Compound	Space group	Method	Remark	Result
BiAl2As	No. 122	r²SCAN, intrinsic part, bands filled at 300 K	-	collinear spin Hall conductivity from r2SCAN with spins parallel to the spin current 2 ħ/e S/cm; σSH (r2SCAN) 2 ħ/e S/cm
GaMgLa	No. 189	r²SCAN, intrinsic part, bands filled at 300 K	-	collinear spin Hall conductivity from r2SCAN with spins parallel to the spin current 21 ħ/e S/cm; σSH (r2SCAN) -6 ħ/e S/cm
Ag5Mg	No. 189	r²SCAN, intrinsic part, bands filled at 300 K	-	collinear spin Hall conductivity from r2SCAN with spins parallel to the spin current 25 ħ/e S/cm; σSH (r2SCAN) 100 ħ/e S/cm
Zr4C3O	No. 12	r²SCAN, intrinsic part, bands filled at 300 K	-	collinear spin Hall conductivity from r2SCAN with spins parallel to the spin current 42 ħ/e S/cm; σSH (r2SCAN) -42 ħ/e S/cm
YPdTl	P-62m	r²SCAN, intrinsic part, bands filled at 300 K	-	collinear spin Hall conductivity from r2SCAN with spins parallel to the spin current 209 ħ/e S/cm; σSH (r2SCAN) 431 ħ/e S/cm
HfSi	No. 63	r²SCAN, intrinsic part, bands filled at 300 K	-	collinear spin Hall conductivity from r2SCAN with spins parallel to the spin current 156 ħ/e S/cm; σSH (r2SCAN) -872 ħ/e S/cm
rhombohedral Ni3Se2	-	r²SCAN, intrinsic part, bands filled at 300 K	-	collinear spin Hall conductivity from r2SCAN with spins parallel to the spin current 43 ħ/e S/cm; σSH (r2SCAN) 126 ħ/e S/cm
Hf4LuN5	No. 166	r²SCAN, intrinsic part, bands filled at 300 K	-	collinear spin Hall conductivity from r2SCAN with spins parallel to the spin current 43 ħ/e S/cm; σSH (r2SCAN) -22 ħ/e S/cm
Nb3ScC4	No. 12	r²SCAN, intrinsic part, bands filled at 300 K	-	collinear spin Hall conductivity from r2SCAN with spins parallel to the spin current 91 ħ/e S/cm; σSH (r2SCAN) -139 ħ/e S/cm
Pt4Si	No. 129	r²SCAN, intrinsic part, bands filled at 300 K	-	collinear spin Hall conductivity from r2SCAN with spins parallel to the spin current 193 ħ/e S/cm; σSH (r2SCAN) 821 ħ/e S/cm
Ti4HfN4	No. 87	r²SCAN, intrinsic part, bands filled at 300 K	-	collinear spin Hall conductivity from r2SCAN with spins parallel to the spin current 71 ħ/e S/cm; σSH (r2SCAN) -491 ħ/e S/cm
Zn2Sc5Sb	No. 140	r²SCAN, intrinsic part, bands filled at 300 K	-	collinear spin Hall conductivity from r2SCAN with spins parallel to the spin current 4 ħ/e S/cm; σSH (r2SCAN) -16 ħ/e S/cm
GaHf3N	No. 63	r²SCAN, intrinsic part, bands filled at 300 K	-	collinear spin Hall conductivity from r2SCAN with spins parallel to the spin current 106 ħ/e S/cm; σSH (r2SCAN) -236 ħ/e S/cm
YSe5	No. 63	r²SCAN, intrinsic part, bands filled at 300 K	-	collinear spin Hall conductivity from r2SCAN with spins parallel to the spin current 121 ħ/e S/cm; σSH (r2SCAN) 93 ħ/e S/cm
Au4Pd	No. 12	r²SCAN, intrinsic part, bands filled at 300 K	-	collinear spin Hall conductivity from r2SCAN with spins parallel to the spin current 51 ħ/e S/cm; σSH (r2SCAN) 433 ħ/e S/cm
YNi2Al3	P6/mmm	r²SCAN, intrinsic part, bands filled at 300 K	-	collinear spin Hall conductivity from r2SCAN with spins parallel to the spin current 21 ħ/e S/cm; σSH (r2SCAN) 211 ħ/e S/cm
Bi3Pt2Sb	No. 4	r²SCAN, intrinsic part, bands filled at 300 K	-	collinear spin Hall conductivity from r2SCAN with spins parallel to the spin current 216 ħ/e S/cm; σSH (r2SCAN) 359 ħ/e S/cm
Ta4TiB6	No. 65	r²SCAN, intrinsic part, bands filled at 300 K	-	collinear spin Hall conductivity from r2SCAN with spins parallel to the spin current 147 ħ/e S/cm; σSH (r2SCAN) -957 ħ/e S/cm
ZnCu2	No. 164	r²SCAN, intrinsic part, bands filled at 300 K	-	collinear spin Hall conductivity from r2SCAN with spins parallel to the spin current 12 ħ/e S/cm; σSH (r2SCAN) 76 ħ/e S/cm
Heusler AlTaNi2	-	r²SCAN, intrinsic part, bands filled at 300 K	-	collinear spin Hall conductivity from r2SCAN with spins parallel to the spin current 0 ħ/e S/cm; σSH (r2SCAN) -167 ħ/e S/cm
Pd3S2	No. 155	r²SCAN, intrinsic part, bands filled at 300 K	-	collinear spin Hall conductivity from r2SCAN with spins parallel to the spin current 177 ħ/e S/cm; σSH (r2SCAN) 118 ħ/e S/cm
L12 Pt3Ag	Pm-3m	r²SCAN, intrinsic part, bands filled at 300 K	-	collinear spin Hall conductivity from r2SCAN with spins parallel to the spin current 0 ħ/e S/cm; σSH (r2SCAN) 637 ħ/e S/cm
P-AlTi3C	-	r²SCAN, intrinsic part, bands filled at 300 K	-	collinear spin Hall conductivity from r2SCAN with spins parallel to the spin current 0 ħ/e S/cm; σSH (r2SCAN) -58 ħ/e S/cm
SnInTe2	No. 166	r²SCAN, intrinsic part, bands filled at 300 K	two meshes differ by 14	collinear spin Hall conductivity from r2SCAN with spins parallel to the spin current 7 ħ/e S/cm